Simulation summary

1. BiSbSe2Te, sheet: LDA electron affinity χ 5.01 eV
2. TaNbCN (P3m1), 2 + 2 superlattice: PBE+SOC DOS within ~0.4 eV of EF 0.365 states/eV per atom
3. Cd2ZnHgSe2Te2 (Pc), 2 + 2 superlattice: PET-MAD-S 1.6 (machine-learned potential) B0 44 GPa
4. GaTe, sheet, 180°-twisted bilayer with Te in the hollow position: LDA electron affinity χ 4.31 eV